Calculated properties

When trigonal Bi<sub>3</sub>GaSe<sub>6</sub> in P3m1 is calculated with r2SCAN+rVV10, the volume is 28 Å³ per atom. We ran DFT (r2SCAN) on triclinic Sn<sub>3</sub>Si in P-1 and found that its density is 5.14 g/cm³, its energy above competing phases is 60 meV/atom and its states at Fermi level is 0.05 per eV per atom. When TaRh3Si in P2/m is calculated with DFT (r2SCAN), the formation energy is -0.7 eV per atom. We ran hybrid DFT (HSE06) on rhombohedral Lu<sub>2</sub>Cr<sub>7</sub>N<sub>9</sub> in R-3 and found that its formation energy is -1.0 eV per atom.